Calculations on substitutional C on the N site neighboring substitutional Zn on the Al site in aluminum nitride (charge -1, spin 1/2, about C3v symmetry, nucleus: Al with 4 N at 1.86 to 1.90 Å, 4.89 Å from the atom with the most spin, mean of 3 alike) with PBEsol on HSE06 geometries (remark: the isotropic part lacks core polarization) yield an isotropic ²⁷Al hyperfine coupling a of 5.91 MHz and an axial ²⁷Al hyperfine coupling b (A∥ = a + 2b) of 1.03 MHz.
Calculations on substitutional Hf on the Al site in θ-alumina (charge 0, spin 1/2, on the Al site with 6 O at a mean 1.93 Å, about Cs symmetry, nucleus: Al with 4 O at 1.76 to 1.79 Å, 3.0 Å from the atom with the most spin, mean of 2 alike) with DD-PBE0 on HSE06 geometries (remark: the isotropic part lacks core polarization) yield an isotropic ²⁷Al hyperfine coupling a of 8.24 MHz and an axial ²⁷Al hyperfine coupling b (A∥ = a + 2b) of 5.43 MHz.
With DD-PBE0 on HSE06 geometries, we obtain for a substitutional Al impurity neighboring a substitutional Sn impurity in carbon (Fd-3m) (charge 0, spin 1/2, about Cs symmetry, nucleus: Al with 9 C at 1.76 to 2.25 Å and 1 Sn at 2.32 Å, part of the defect, 1.76 Å from the atom with the most spin) (remark: the isotropic part lacks core polarization) an isotropic ²⁷Al hyperfine coupling a of -48.1 MHz and an axial ²⁷Al hyperfine coupling b (A∥ = a + 2b) of 8.31 MHz.
Calculations on Al on Si's site next to Sc on Si's site in 4H-SiC (P63mc) (4H polytype, charge -1, spin 1/2, on the hexagonal site of Si and the quasi-cubic site of Si, about Cs symmetry, nucleus: Al with 4 C at 1.95 to 1.99 Å, part of the defect, 1.99 Å from the atom with the most spin) with DD-PBE0 on HSE06 geometries (remark: the isotropic part lacks core polarization) yield an isotropic ²⁷Al hyperfine coupling a of -23.3 MHz and an axial ²⁷Al hyperfine coupling b (A∥ = a + 2b) of 2.09 MHz.